{"compound": "fluorinated (110) face of rutile-phase TiO2 carrying 5.2 terminal and 5.2 bridging fluorine atoms per square nanometer", "system": "surface Ti atom (bonded to 4 O and 2 F, and to O of the adsorbate; 1.5 Å below the adsorbate-free surface's top heavy atom) beside intact adsorbed MeOH, coverage = 0.87/nm2", "method": "r2SCAN ΔSCF on r2SCAN+rVV10 geometries", "remark": "its lab check passed, but had no case like this; one of several forms of this termination; the surface is metastable, as it has a lower form; less sure, as electrons probably drifted into a level that the hole pulls down; less sure for a transition metal in a compound", "Ti 2p3/2 binding energy shift relative to the substrate peak [eV]": 0.76, "final-state contribution to the Ti 2p3/2 core-level shift relative to the substrate peak [eV]": 0.00}
{"compound": "bare TiN(100)", "system": "surface Ti atom (bonded to 5 N, and to Cl of the adsorbate; level with the adsorbate-free surface's top heavy atom; one of 4 alike) beside intact adsorbed SnCl4, coverage 0.86 per nm²", "method": "r2SCAN ΔSCF on r2SCAN+rVV10 geometries", "remark": "its lab check passed, but had no case like this", "Ti 2p3/2 binding energy shift relative to the substrate peak [eV]": 0.28, "Ti 2p3/2 XPS shift due to initial-state effects, measured from the substrate's own peak [eV]": 0.38, "final-state contribution to the Ti 2p3/2 core-level shift relative to the substrate peak [eV]": -0.10}